DFT results

Calculations on the (11-20) surface of TiSiC2 (space group R3m) (4.8 Å film) with LDA yield an electron affinity of 4.09 eV.
Calculations on ordered Sn0.5Ge0.5O2 (space group Pc) with r²SCAN+D3(BJ)-ATM yield an effective mass of electrons of 0.43 m₀.